| compound | case | theory | remark | result |
|---|---|---|---|---|
| oxidative addition MoCl4(g) + NH3(g) → MoH(NH2)Cl4(g) | - | transition-state theory with Eckart tunneling on ωB97M-V//ωB97X-D3(BJ) | this method missed its lab check on rates; needs a change of spin, so may be far slower; may be far slower at low pressure | log10 of the singlet-channel high-pressure limiting rate coefficient in cm³ molecule⁻¹ s⁻¹ at 100 °C -39.1; log10 of the singlet-channel high-pressure limiting rate coefficient in cm³ molecule⁻¹ s⁻¹ at 200 °C -33.8; log10 of the singlet-channel high-pressure limiting rate coefficient in cm³ molecule⁻¹ s⁻¹ at 300 °C -30.2; log10 of the singlet-channel high-pressure limiting rate coefficient in cm³ molecule⁻¹ s⁻¹ at 400 °C -27.7 |
| protonolysis reaction SiH2Cl2(g) + HCl(g) → SiHCl3(g) + H2(g) | - | transition-state theory with Eckart tunneling on PBE0-D3(BJ)//ωB97X-D3(BJ) | the same calculation in ωB97M-V missed its lab check on rates | decadic logarithm of the reaction rate constant in cm³ per molecule per second at 100 °C in the high-pressure limit -31.9; decadic logarithm of the reaction rate constant in cm³ per molecule per second at 200 °C in the high-pressure limit -27.9; decadic logarithm of the reaction rate constant in cm³ per molecule per second at 300 °C in the high-pressure limit -25.2; decadic logarithm of the reaction rate constant in cm³ per molecule per second at 400 °C in the high-pressure limit -23.3 |
| the gas-phase ligand exchange MoH2Cp2 + SiH2I2 → MoHCp2I + SiH3I | - | transition-state theory with Eckart tunneling on r2SCAN-D4//ωB97X-D3(BJ) | not checked against measurements; part of the path wasn't followed, so the barrier may be higher | decadic logarithm of the reaction rate constant in cm³ per molecule per second at 100 °C in the high-pressure limit -27.8; decadic logarithm of the reaction rate constant in cm³ per molecule per second at 200 °C in the high-pressure limit -25.1; decadic logarithm of the reaction rate constant in cm³ per molecule per second at 300 °C in the high-pressure limit -23.3; decadic logarithm of the reaction rate constant in cm³ per molecule per second at 400 °C in the high-pressure limit -22.1 |
| the gas-phase abstraction Zn(C2H5)2 + H → Zn(C2H4)(C2H5) + H2 | - | transition-state theory with Eckart tunneling on CCSD(T)//ωB97X-D3(BJ) | this method's rates of abstraction were about tenfold off measurements; its basis overbinds saddles with such heavy atoms, so the barrier is probably too low | decadic logarithm of the reaction rate constant in cm³ per molecule per second at 100 °C in the high-pressure limit -14.3; decadic logarithm of the reaction rate constant in cm³ per molecule per second at 200 °C in the high-pressure limit -13.5; decadic logarithm of the reaction rate constant in cm³ per molecule per second at 300 °C in the high-pressure limit -12.9; decadic logarithm of the reaction rate constant in cm³ per molecule per second at 400 °C in the high-pressure limit -12.5 |
| protonolysis reaction Si(CH3)4(g) + HCl(g) → SiCl(CH3)3(g) + CH4(g) | - | transition-state theory with Eckart tunneling on ωB97M-V//ωB97X-D3(BJ) | this method missed its lab check on rates | decadic logarithm of the reaction rate constant in cm³ per molecule per second at 100 °C in the high-pressure limit -33.9; decadic logarithm of the reaction rate constant in cm³ per molecule per second at 200 °C in the high-pressure limit -29.4; decadic logarithm of the reaction rate constant in cm³ per molecule per second at 300 °C in the high-pressure limit -26.4; decadic logarithm of the reaction rate constant in cm³ per molecule per second at 400 °C in the high-pressure limit -24.3 |
| gas-phase reaction MoO2F2 + SiH3N(CH3)2 → MoO2(N(CH3)2)F + SiH3F | - | transition-state theory with Eckart tunneling on r2SCAN-D4//ωB97X-D3(BJ) | not checked against measurements; overstated, as the saddle lies below the reactants | decadic logarithm of the reaction rate constant in cm³ per molecule per second at 100 °C in the high-pressure limit -12.4; decadic logarithm of the reaction rate constant in cm³ per molecule per second at 200 °C in the high-pressure limit -13.2; decadic logarithm of the reaction rate constant in cm³ per molecule per second at 300 °C in the high-pressure limit -13.6; decadic logarithm of the reaction rate constant in cm³ per molecule per second at 400 °C in the high-pressure limit -13.9 |
| the gas-phase ligand exchange WCl6 + Si2H6 → WHCl5 + SiH3SiH2Cl | - | transition-state theory with Eckart tunneling on CCSD(T)//ωB97X-D3(BJ) | not checked against measurements; part of the path wasn't followed, so the barrier may be higher; its basis overbinds saddles with such heavy atoms, so the barrier is probably too low | decadic logarithm of the reaction rate constant in cm³ per molecule per second at 100 °C in the high-pressure limit -25.2; decadic logarithm of the reaction rate constant in cm³ per molecule per second at 200 °C in the high-pressure limit -22.8; decadic logarithm of the reaction rate constant in cm³ per molecule per second at 300 °C in the high-pressure limit -21.2; decadic logarithm of the reaction rate constant in cm³ per molecule per second at 400 °C in the high-pressure limit -20.0 |
| BCl3 + SiH3 → BCl2 + SiH3Cl (abstraction, gas phase) | - | transition-state theory with Eckart tunneling on ωB97M-V//ωB97X-D3(BJ) | - | decadic logarithm of the reaction rate constant in cm³ per molecule per second at 100 °C in the high-pressure limit -20.6; decadic logarithm of the reaction rate constant in cm³ per molecule per second at 200 °C in the high-pressure limit -19.0; decadic logarithm of the reaction rate constant in cm³ per molecule per second at 300 °C in the high-pressure limit -17.9; decadic logarithm of the reaction rate constant in cm³ per molecule per second at 400 °C in the high-pressure limit -17.2 |
| gas-phase ligand exchange Rh(cod)Cp + AlCl3 → Rh(cod)Cl + AlCpCl2 | cod: 1,5-cyclooctadiene | transition-state theory with Eckart tunneling on ωB97M-V//ωB97X-D3(BJ) | not checked against measurements; in ωB97M-V at 300 °C it's limited by the products' separation, so only an upper bound; overstated, as the saddle lies below the reactants | decadic logarithm of the reaction rate constant in cm³ per molecule per second at 100 °C in the high-pressure limit -26.3; decadic logarithm of the reaction rate constant in cm³ per molecule per second at 200 °C in the high-pressure limit -22.4; decadic logarithm of the reaction rate constant in cm³ per molecule per second at 300 °C in the high-pressure limit -19.8; decadic logarithm of the reaction rate constant in cm³ per molecule per second at 400 °C in the high-pressure limit -18.0 |
| gas-phase abstraction from ZrF4 by atomic hydrogen to form ZrF3 and HF | - | transition-state theory with Eckart tunneling on PW6B95-D3(BJ)//ωB97X-D3(BJ) | not checked against measurements | decadic logarithm of the reaction rate constant in cm³ per molecule per second at 100 °C in the high-pressure limit -22.6; decadic logarithm of the reaction rate constant in cm³ per molecule per second at 200 °C in the high-pressure limit -20.0; decadic logarithm of the reaction rate constant in cm³ per molecule per second at 300 °C in the high-pressure limit -18.2; decadic logarithm of the reaction rate constant in cm³ per molecule per second at 400 °C in the high-pressure limit -17.0 |
| gas-phase reaction CoCp2 + SiH(NH2)3 → CoHCp + Si(NH2)3(cyclo[CHCHCHCHCH]) | second reactant: a molecular model of a hydride on nitride; surface modeled: silicon nitride | transition-state theory with Eckart tunneling on PW6B95-D3(BJ)//ωB97X-D3(BJ) | not checked against measurements; another of the model's groups binds in the highest saddle, which may lie too low; needs a change of spin, so may be far slower | log10 k_inf (quartet channel, T = 100 °C, k_inf in cm3 molecule-1 s-1) -29.6; log10 k_inf (quartet channel, T = 200 °C, k_inf in cm3 molecule-1 s-1) -26.6; log10 k_inf (quartet channel, T = 300 °C, k_inf in cm3 molecule-1 s-1) -24.6; log10 k_inf (quartet channel, T = 400 °C, k_inf in cm3 molecule-1 s-1) -23.3 |
| gas-phase addition reaction of VOCl3 with HCl giving V(OH)Cl4 | - | transition-state theory with Eckart tunneling on CCSD(T)//ωB97X-D3(BJ) | not checked against measurements; may be far slower at low pressure; its basis overbinds saddles with such heavy atoms, so the barrier is probably too low | decadic logarithm of the reaction rate constant in cm³ per molecule per second at 100 °C in the high-pressure limit -31.4; decadic logarithm of the reaction rate constant in cm³ per molecule per second at 200 °C in the high-pressure limit -27.6; decadic logarithm of the reaction rate constant in cm³ per molecule per second at 300 °C in the high-pressure limit -25.1; decadic logarithm of the reaction rate constant in cm³ per molecule per second at 400 °C in the high-pressure limit -23.3 |
| oxidative addition IrCl(CO)2(g) + NH3(g) → IrH(NH2)Cl(CO)2(g) | - | transition-state theory with Eckart tunneling on PBE0-D3(BJ)//ωB97X-D3(BJ) | the same calculation in ωB97M-V missed its lab check on rates; may be far slower at low pressure; the pair may be trapped as a complex | decadic logarithm of the reaction rate constant in cm³ per molecule per second at 100 °C in the high-pressure limit -15.7; decadic logarithm of the reaction rate constant in cm³ per molecule per second at 200 °C in the high-pressure limit -15.3; decadic logarithm of the reaction rate constant in cm³ per molecule per second at 300 °C in the high-pressure limit -15.0; decadic logarithm of the reaction rate constant in cm³ per molecule per second at 400 °C in the high-pressure limit -14.7 |
| gas-phase reaction CH3CH2SH + Si(CH3)(OSiH3)3 → CH4 + Si(OSiH3)3(SCH2CH3) | second reactant: a molecular model of a methyl; surface modeled: a low-k organosilicate | transition-state theory with Eckart tunneling on r2SCAN-D4//ωB97X-D3(BJ) | not checked against measurements | decadic logarithm of the reaction rate constant in cm³ per molecule per second at 100 °C in the high-pressure limit -45.1; decadic logarithm of the reaction rate constant in cm³ per molecule per second at 200 °C in the high-pressure limit -39.1; decadic logarithm of the reaction rate constant in cm³ per molecule per second at 300 °C in the high-pressure limit -35.1; decadic logarithm of the reaction rate constant in cm³ per molecule per second at 400 °C in the high-pressure limit -32.3 |
| TiCl4 + SiCl3 → TiCl3 + SiCl4 (abstraction, gas phase) | - | transition-state theory with Eckart tunneling on CCSD(T)//ωB97X-D3(BJ) | not checked against measurements; overstated, as the saddle lies below the reactants; its basis overbinds saddles with such heavy atoms, so the barrier is probably too low | decadic logarithm of the reaction rate constant in cm³ per molecule per second at 100 °C in the high-pressure limit -16.1; decadic logarithm of the reaction rate constant in cm³ per molecule per second at 200 °C in the high-pressure limit -15.9; decadic logarithm of the reaction rate constant in cm³ per molecule per second at 300 °C in the high-pressure limit -15.8; decadic logarithm of the reaction rate constant in cm³ per molecule per second at 400 °C in the high-pressure limit -15.7 |
| oxidative addition Rh(CH2CHCH2)(CO)2(g) + HI(g) → RhH(CH2CHCH2)I(CO)2(g) | - | transition-state theory with Eckart tunneling on PW6B95-D3(BJ)//ωB97X-D3(BJ) | the same calculation in ωB97M-V missed its lab check on rates; part of the path wasn't followed, so the barrier may be higher; overstated, as the saddle lies below the reactants; may be far slower at low pressure | decadic logarithm of the reaction rate constant in cm³ per molecule per second at 100 °C in the high-pressure limit -14.3; decadic logarithm of the reaction rate constant in cm³ per molecule per second at 200 °C in the high-pressure limit -14.2; decadic logarithm of the reaction rate constant in cm³ per molecule per second at 300 °C in the high-pressure limit -14.1; decadic logarithm of the reaction rate constant in cm³ per molecule per second at 400 °C in the high-pressure limit -14.0 |
| gas-phase reaction Si(CH3)3(N(CH3)2) + Si(CH3)(OSiH3)3 → Si(CH3)4 + Si(OSiH3)3(N(CH3)2) | second reactant: a molecular model of a methyl; surface modeled: a low-k organosilicate | transition-state theory with Eckart tunneling on PBE0-D3(BJ)//ωB97X-D3(BJ) | not checked against measurements | decadic logarithm of the reaction rate constant in cm³ per molecule per second at 100 °C in the high-pressure limit -50.1; decadic logarithm of the reaction rate constant in cm³ per molecule per second at 200 °C in the high-pressure limit -43.4; decadic logarithm of the reaction rate constant in cm³ per molecule per second at 300 °C in the high-pressure limit -39.0; decadic logarithm of the reaction rate constant in cm³ per molecule per second at 400 °C in the high-pressure limit -35.8 |
| the gas-phase reaction Ru(cyclo[CHCHCHCHN])(EtCp) + Si(OH)4 → Ru(cyclo[CHCHCHCHN])(OSi(OH)3) + EtCpH | second reactant: a molecular model of a silanol, in a model with no Si-H; surface modeled: silica; EtCpH: 1-ethylcyclopentadiene | transition-state theory with Eckart tunneling on PW6B95-D3(BJ)//ωB97X-D3(BJ) | not checked against measurements | decadic logarithm of the reaction rate constant in cm³ per molecule per second at 100 °C in the high-pressure limit -41.6; decadic logarithm of the reaction rate constant in cm³ per molecule per second at 200 °C in the high-pressure limit -35.9; decadic logarithm of the reaction rate constant in cm³ per molecule per second at 300 °C in the high-pressure limit -32.4; decadic logarithm of the reaction rate constant in cm³ per molecule per second at 400 °C in the high-pressure limit -29.9 |
| gas-phase reaction MoOF4 + Si(OCH3)(OSiH3)3 → MoO(OSi(OSiH3)3)F3 + CH3F | second reactant: a molecular model of a methoxy group; surface modeled: silica | transition-state theory with Eckart tunneling on PW6B95-D3(BJ)//ωB97X-D3(BJ) | not checked against measurements | decadic logarithm of the reaction rate constant in cm³ per molecule per second at 100 °C in the high-pressure limit -42.1; decadic logarithm of the reaction rate constant in cm³ per molecule per second at 200 °C in the high-pressure limit -36.5; decadic logarithm of the reaction rate constant in cm³ per molecule per second at 300 °C in the high-pressure limit -32.8; decadic logarithm of the reaction rate constant in cm³ per molecule per second at 400 °C in the high-pressure limit -30.2 |
| gas-phase reaction CH3CH2OH + Si(CH3)(OSiH3)3 → CH4 + Si(OSiH3)3(OCH2CH3) | second reactant: a molecular model of a methyl; surface modeled: a low-k organosilicate | transition-state theory with Eckart tunneling on PBE0-D3(BJ)//ωB97X-D3(BJ) | not checked against measurements | decadic logarithm of the reaction rate constant in cm³ per molecule per second at 100 °C in the high-pressure limit -37.7; decadic logarithm of the reaction rate constant in cm³ per molecule per second at 200 °C in the high-pressure limit -33.2; decadic logarithm of the reaction rate constant in cm³ per molecule per second at 300 °C in the high-pressure limit -30.2; decadic logarithm of the reaction rate constant in cm³ per molecule per second at 400 °C in the high-pressure limit -28.0 |
| protonolysis reaction MoOF4(g) + HI(g) → MoOF3I(g) + HF(g) | - | transition-state theory with Eckart tunneling on CCSD(T)//ωB97X-D3(BJ) | the same calculation in ωB97M-V missed its lab check on rates; part of the path wasn't followed, so the barrier may be higher; its basis overbinds saddles with such heavy atoms, so the barrier is probably too low | decadic logarithm of the reaction rate constant in cm³ per molecule per second at 100 °C in the high-pressure limit -20.7; decadic logarithm of the reaction rate constant in cm³ per molecule per second at 200 °C in the high-pressure limit -19.1; decadic logarithm of the reaction rate constant in cm³ per molecule per second at 300 °C in the high-pressure limit -18.0; decadic logarithm of the reaction rate constant in cm³ per molecule per second at 400 °C in the high-pressure limit -17.2 |
| gas-phase addition reaction of MoO2Cl2 with BH3 giving MoH(O)(BH2O)Cl2 | - | transition-state theory with Eckart tunneling on CCSD(T)//ωB97X-D3(BJ) | not checked against measurements; in ωB97M-V at 300 °C it's limited by collisions, so only an upper bound; overstated, as the saddle lies below the reactants; may be far slower at low pressure; its basis overbinds saddles with such heavy atoms, so the barrier is probably too low | decadic logarithm of the reaction rate constant in cm³ per molecule per second at 100 °C in the high-pressure limit -9.2; decadic logarithm of the reaction rate constant in cm³ per molecule per second at 200 °C in the high-pressure limit -9.5; decadic logarithm of the reaction rate constant in cm³ per molecule per second at 300 °C in the high-pressure limit -9.9; decadic logarithm of the reaction rate constant in cm³ per molecule per second at 400 °C in the high-pressure limit -10.3 |
| protonolysis reaction SnCl4(g) + HCOOH(g) → Sn(HCOO)Cl3(g) + HCl(g) | - | transition-state theory with Eckart tunneling on CCSD(T)//ωB97X-D3(BJ) | the same calculation in ωB97M-V missed its lab check on rates; its basis overbinds saddles with such heavy atoms, so the barrier is probably too low | decadic logarithm of the reaction rate constant in cm³ per molecule per second at 100 °C in the high-pressure limit -20.9; decadic logarithm of the reaction rate constant in cm³ per molecule per second at 200 °C in the high-pressure limit -19.4; decadic logarithm of the reaction rate constant in cm³ per molecule per second at 300 °C in the high-pressure limit -18.4; decadic logarithm of the reaction rate constant in cm³ per molecule per second at 400 °C in the high-pressure limit -17.7 |
| gas-phase abstraction Ru(CH3)Cp(CO)2 + H → Ru(CH2)Cp(CO)2 + H2 | - | transition-state theory with Eckart tunneling on r2SCAN-D4//ωB97X-D3(BJ) | not checked against measurements | decadic logarithm of the reaction rate constant in cm³ per molecule per second at 100 °C in the high-pressure limit -10.8; decadic logarithm of the reaction rate constant in cm³ per molecule per second at 200 °C in the high-pressure limit -10.7; decadic logarithm of the reaction rate constant in cm³ per molecule per second at 300 °C in the high-pressure limit -10.7; decadic logarithm of the reaction rate constant in cm³ per molecule per second at 400 °C in the high-pressure limit -10.6 |
| gas-phase reaction HfCp2Cl2 + HOSiH2OSiH2OH → Hf(OSiH2OSiH2OH)Cp2Cl + HCl | path: proton relay through the neighboring OH; second reactant: a molecular model of a pair of neighbouring silanols; surface modeled: silica | transition-state theory with Eckart tunneling on PBE0-D3(BJ)//ωB97X-D3(BJ) | not checked against measurements; the direct proton transfer may be lower | decadic logarithm of the reaction rate constant in cm³ per molecule per second at 100 °C in the high-pressure limit -18.7; decadic logarithm of the reaction rate constant in cm³ per molecule per second at 200 °C in the high-pressure limit -18.5; decadic logarithm of the reaction rate constant in cm³ per molecule per second at 300 °C in the high-pressure limit -18.4; decadic logarithm of the reaction rate constant in cm³ per molecule per second at 400 °C in the high-pressure limit -18.2 |
| the gas-phase reaction MoOCl4 + Si(CH3)(OSiH3)3 → MoO(CH3)Cl3 + SiCl(OSiH3)3 | second reactant: a molecular model of a methyl; surface modeled: a low-k organosilicate | transition-state theory with Eckart tunneling on ωB97M-V//ωB97X-D3(BJ) | not checked against measurements | decadic logarithm of the reaction rate constant in cm³ per molecule per second at 100 °C in the high-pressure limit -39.2; decadic logarithm of the reaction rate constant in cm³ per molecule per second at 200 °C in the high-pressure limit -34.4; decadic logarithm of the reaction rate constant in cm³ per molecule per second at 300 °C in the high-pressure limit -31.3; decadic logarithm of the reaction rate constant in cm³ per molecule per second at 400 °C in the high-pressure limit -29.0 |
| gas-phase ligand exchange Ir(acac)(CO)2 + AlH3 → IrH(CO)2 + AlH2(acac) | acac: acetylacetonate | transition-state theory with Eckart tunneling on PBE0-D3(BJ)//ωB97X-D3(BJ) | not checked against measurements; in ωB97M-V at 300 °C it's limited by collisions, so only an upper bound; part of the path wasn't followed, so the barrier may be higher; overstated, as the saddle lies below the reactants | decadic logarithm of the reaction rate constant in cm³ per molecule per second at 100 °C in the high-pressure limit -9.4; decadic logarithm of the reaction rate constant in cm³ per molecule per second at 200 °C in the high-pressure limit -9.3; decadic logarithm of the reaction rate constant in cm³ per molecule per second at 300 °C in the high-pressure limit -9.5; decadic logarithm of the reaction rate constant in cm³ per molecule per second at 400 °C in the high-pressure limit -9.8 |
| the gas-phase ligand exchange WF6 + AlH(CH3)2 → WHF5 + Al(CH3)2F | - | transition-state theory with Eckart tunneling on ωB97M-V//ωB97X-D3(BJ) | not checked against measurements; overstated, as the saddle lies below the reactants | decadic logarithm of the reaction rate constant in cm³ per molecule per second at 100 °C in the high-pressure limit -14.7; decadic logarithm of the reaction rate constant in cm³ per molecule per second at 200 °C in the high-pressure limit -14.6; decadic logarithm of the reaction rate constant in cm³ per molecule per second at 300 °C in the high-pressure limit -14.4; decadic logarithm of the reaction rate constant in cm³ per molecule per second at 400 °C in the high-pressure limit -14.3 |
| SiH2Cl2 + SiCl3 → SiH2Cl + SiCl4 (abstraction, gas phase) | - | transition-state theory with Eckart tunneling on r2SCAN-D4//ωB97X-D3(BJ) | - | decadic logarithm of the reaction rate constant in cm³ per molecule per second at 100 °C in the high-pressure limit -21.3; decadic logarithm of the reaction rate constant in cm³ per molecule per second at 200 °C in the high-pressure limit -19.7; decadic logarithm of the reaction rate constant in cm³ per molecule per second at 300 °C in the high-pressure limit -18.6; decadic logarithm of the reaction rate constant in cm³ per molecule per second at 400 °C in the high-pressure limit -17.8 |
| reaction TiF4(g) + Si2Cl6(g) → Ti(SiCl3)F3(g) + SiCl3F(g) | - | transition-state theory with Eckart tunneling on ωB97M-V//ωB97X-D3(BJ) | not checked against measurements; a far lower saddle may exist; another path may be far faster | decadic logarithm of the reaction rate constant in cm³ per molecule per second at 100 °C in the high-pressure limit -42.1; decadic logarithm of the reaction rate constant in cm³ per molecule per second at 200 °C in the high-pressure limit -36.4; decadic logarithm of the reaction rate constant in cm³ per molecule per second at 300 °C in the high-pressure limit -32.6; decadic logarithm of the reaction rate constant in cm³ per molecule per second at 400 °C in the high-pressure limit -29.9 |
| gas-phase abstraction from TaBr5 by atomic hydrogen to form TaBr4 and HBr | - | transition-state theory with Eckart tunneling on PBE0-D3(BJ)//ωB97X-D3(BJ) | not checked against measurements; strong spin-orbit coupling is left out | decadic logarithm of the reaction rate constant in cm³ per molecule per second at 100 °C in the high-pressure limit -10.3; decadic logarithm of the reaction rate constant in cm³ per molecule per second at 200 °C in the high-pressure limit -10.2; decadic logarithm of the reaction rate constant in cm³ per molecule per second at 300 °C in the high-pressure limit -10.1; decadic logarithm of the reaction rate constant in cm³ per molecule per second at 400 °C in the high-pressure limit -10.0 |
| oxidative addition IrCl(CO)3(g) + NH3(g) → IrH(NH2)Cl(CO)3(g) | - | transition-state theory with Eckart tunneling on PW6B95-D3(BJ)//ωB97X-D3(BJ) | the same calculation in ωB97M-V missed its lab check on rates; may be far slower at low pressure | decadic logarithm of the reaction rate constant in cm³ per molecule per second at 100 °C in the high-pressure limit -38.0; decadic logarithm of the reaction rate constant in cm³ per molecule per second at 200 °C in the high-pressure limit -32.9; decadic logarithm of the reaction rate constant in cm³ per molecule per second at 300 °C in the high-pressure limit -29.5; decadic logarithm of the reaction rate constant in cm³ per molecule per second at 400 °C in the high-pressure limit -27.0 |